Calculated properties

NiClBr, free-standing 2D crystal, bilayer, parallel stacking, Cl over Ni by LDA (remark: doubtful) => ionization energy 5.31 eV
CdHgS$_{2}$ (#29), 2/2 superlattice by PBEsol => mean electron mass 0.04 m_e
MoS2, sheet, two layers, turned 180°, S over a hollow by HSE06 => theoretical band gap 1.82 eV
In$_{3}$GaAl$_{2}$Sb$_{3}$As$_{3}$ (#6), 2/2 superlattice by MACE-MPA-0 (machine-learned potential) => energy of formation -0.21 eV/atom
AlGaP$_{2}$ (#115), 1/1 superlattice by GFN1-xTB (tight binding) => volume 21.9 Å³/atom
ZrTaCN (#160) by PBEsol => energy of formation -1.24 eV/atom
LiCdB$_{2}$ (#187), 3/3 superlattice by PBEsol (remark: doubtful) => lattice constant a 4.143 Å, mean distance from Li to its 3 nearest neighbours 2.404 Å
GaTe, sheet by PBE0@PBE => ionization energy 6.07 eV
PtSe$_{2}$ (platinum diselenide), free-standing 2D crystal, bilayer, 180° twist, Se above subsurface Se by PBE => theoretical band gap 0.48 eV
Cs$_{2}$IBr (#51), 2/2 superlattice by PET-OMat-S (machine-learned potential) => energy of formation -1.75 eV/atom
NiPd (#187), 1/1 superlattice by PBEsol (remark: doubtful) => net moment 0.54 μB/atom
Ga$_{2}$CO (#160) by PBEsol => volume 12.3 Å³/atom